DFT results

splitting of a free MoO₂S molecule into neutral MoO₂ and S fragments by B2GP-PLYP-D3(BJ)//ωB97X-D3(BJ) (remark: not checked against measurements) → bond cleavage energy at 0 K 4.48 eV
gas-phase dissociation InH(OtBu) → InH + OtBu by ωB97M-V//ωB97X-D3(BJ) (remark: not checked against measurements) → bond cleavage energy at 0 K 1.90 eV
splitting of a free RuF₂(CO)₂ molecule into neutral RuF(CO)₂ and F fragments by CCSD(T)//ωB97X-D3(BJ) (remark: not checked against measurements; a ground state's spin is unsure) → bond cleavage energy at 0 K 3.30 eV
splitting of a free SiF₃Cl molecule into neutral SiF₂Cl and F fragments by B2GP-PLYP-D3(BJ)//ωB97X-D3(BJ) (remark: not checked against measurements) → bond cleavage energy at 0 K 6.83 eV